Simulation summary

| compound | case | functional | remark | nuclear quadrupole coupling constant CQ of ⁴⁷Ti [MHz] |
|---|---|---|---|---|
| rutile (titanium dioxide) | rhodium-on-titanium substitution (RhTi), charge +1, spin 1, about Cs symmetry, nucleus: Ti with 6 O at 1.92 to 2.04 Å, 2.99 Å from the atom with the most spin, mean of 2 alike | r²SCAN on HSE06 geometries | not checked against measurements | -21.1 |